crystal & case & theory & remark & result \\
\hline
the gas-phase abstraction Si(CH3)4 + CF3 → Si(CH2)(CH3)3 + CHF3 & - & PW6B95-D3(BJ)//ωB97X-D3(BJ) & - & ΔrH(298 K) -13.7 kJ/mol \\
surface reaction Mo(NH2)(CO)4(ads) → Mo(NH)(CO)4(ads) + H(ads) on the Mo/N-terminated (001) plane of β-Mo2N & - & rev-vdW-DF2 & this method missed its lab check; a ligand is bound by another atom than usual; the barrier may be far too high, as the path may not begin at the reactant's lowest pose & activation barrier relative to the adsorbed reactant 1.52 eV \\
gas-phase ion-pair formation e⁻ + NiH(iPr-amd) → NiH⁻ + iPr-amd⁺ (rearranged) + e⁻ & iPr-amd: N,N'-diisopropylacetamidinato & ωB97M-V//ωB97X-D3(BJ) & not checked against measurements; a ground state's spin is unsure & 0 K thermochemical threshold energy 8.12 eV \\
SiH3Cl* → SiH3* + Cl* on Si-terminated C54-TiSi2(111) with preadsorbed C6H6 at 1.7 nm⁻² & 1.82 nm² cell & rev-vdW-DF2 & this method missed its lab check on clean surfaces' barriers; only an estimate, as no saddle converged; the clean surface's value is doubtful; the clean surface's cell may differ in width & change in transition-state energy from the clean surface, with both energies relative to the gas -0.31 eV \\
Sn at the Σ5 (310)[001] symmetric tilt grain boundary in fcc Ir & substituting for Ir, 4.28 solute atoms per nm² & PBEsol with spin–orbit coupling + Landauer transport & the same calculation in r2SCAN missed its lab check on pure metals' clean boundaries; the solute changed the boundary's structure; may not be converged & ΔRA relative to the clean boundary 0.029 fΩ m²; specific resistance 0.854 fΩ m²; mean electron reflection probability 62.5 %; Landauer–Büttiker conductance per unit area 0.7314 ×10¹⁵ S/m² \\
hydroxylated (0001) surface of α-Al2O3 with a bridging OH density of 15.3 nm⁻² & C atom (in C4H10AlO; bonded to 2 H, O and C) of the adsorbed product of the step O-AlEt2* + H2O2 → O-AlEt(OEt)* + H2O (earlier: AlEt3 monomer binds at O-H and loses Et as C2H6), coverage 0.73 per nm² & PBEsol ΔSCF on r2SCAN+rVV10 geometries & its lab check passed, but had no case like this; the product may have lower forms & C 1s BE (vs. E_vac of the adsorbate-free surface, one-point calibration to experiment) 290.49 eV \\
cobalt impurity at the CSL Σ3 (112)[1-10] symmetric tilt boundary in face-centred cubic rhodium & one solute atom per 0.71 nm² & RPBE & only its sign in r2SCAN was checked against measurements & change in Griffith work of interfacial separation per solute atom (Rice-Wang, negative if embrittling), solute kept at the site where cleavage finds it 0.01 eV \\
In-Ga-Zn oxide (amorphous, 5:1:6 metal atomic ratio) & O atom (bonded to 3 In; 3.03 Å from the defect) at an O vacancy (charge +2; the missing O was bonded to 3 In; nearest metals In at 2.1 Å, In at 2.3 Å, In at 2.4 Å, In at 3.0 Å and In at 3.2 Å) & LAK on r2SCAN geometries & such values missed their lab check; a learned potential made the glass & C_Q (e²qQ/h) of ¹⁷O 5.38 MHz \\
(001) SnF4 surface & reaction Sn(OCH3)2* + F* + CH3OH(g) → Sn(OCH3)3* + HF(g) at a top Sn atom (originally bonded to 6 F), 1.65 nm² cell & r2SCAN+rVV10 & not checked against measurements & reaction energy of ligand uptake 0.21 eV \\
solid Mg4(OiPr)4(Me)4 & molecular crystal, space group P2/c, 2 formula units per primitive cell & rev-vdW-DF2 & - & crystal density 1.086 g/cm3; unit cell dimension along the unique axis 9.473 Å \\
ZnEt2 adsorbed on bare 4H-SiC(11-20) & coverage 0.93 per nm², intact & rev-vdW-DF2//r2SCAN+rVV10 & the same calculation in r2SCAN+rVV10 missed its lab check; at best metastable, as a reacted form is lower in r2SCAN+rVV10 & adsorption energy E_ads (negative = exothermic) -2.56 eV \\
amorphous indium gallium oxide with an atomic In:Ga ratio of 1:5 & O atom (bonded to 3 Ga; 3.70 Å from the defect) (the lower in shift of 2 such) at an O vacancy holding one H (charge -1; as H on metal; the missing O was bonded to 4 Ga; nearest metals Ga at 1.4 Å, Ga at 1.8 Å, Ga at 2.3 Å, Ga at 2.5 Å and Ga at 3.3 Å) & r2SCAN & not checked against measurements; a learned potential made the glass; it may ionize in a larger cell; metals trap two of the electrons, and in HSE06 such forms are almost never as stable as charge +1; without the cell's charged background, about 0.2 eV higher per unit of positive charge; with the core hole its sign may differ & O 1s XPS binding energy shift (initial-state approximation) referenced to the mean of all O sites in the defect-free film -1.03 eV; initial-state O 1s core-level binding energy shift relative to the same atom in the defect-free structure -0.06 eV \\